SrSn2 intermetallic (R-3m); r2SCAN meta-GGA; Sr-4d N(EF) per eV per Sr atom 0.21; Sn-5s N(EF) per eV per Sn atom 0.014; Sn-5p N(EF) per eV per Sn atom 0.059
magnesium copper gold antimonide (Mg2CuAuSb2) (Pm); r2SCAN meta-GGA; Cu-3d N(EF) per eV per Cu atom 0.035; Au-5d N(EF) per eV per Au atom 0.030; Sb-5s N(EF) per eV per Sb atom 0.016; Sb-5p N(EF) per eV per Sb atom 0.084
CoNi3Ge2 (P-1); r2SCAN meta-GGA; Co-3d N(EF) per eV per Co atom 0.70; Ni-3d N(EF) per eV per Ni atom 0.35; Ge-4s N(EF) per eV per Ge atom 0.041; Ge-4p N(EF) per eV per Ge atom 0.15
Li8Hg3 (R-3m); r2SCAN meta-GGA; Hg-5d N(EF) per eV per Hg atom 0.010